Computed values

[mBJ] Ag₂CdS₃SeSn [#8]: mean electron mass = 0.23 m_e
[SCAN] chalcopyrite AlCuSe₂: mean electron mass = 0.15 m_e
[DFT-PBEsol] Pb₄Se₂SnTe₃ [#8] (remark: doubtful: the gap is so narrow that the bands may be inverted): mean electron mass = 0.11 m_e
[hybrid DFT (HSE06)] BiBr₆CsLi₂ [#148]: mean electron mass = 0.79 m_e